InVMo2O8 (space group P-3m1) | r²SCAN+U | mean atomic volume: 17.0 Å³/atom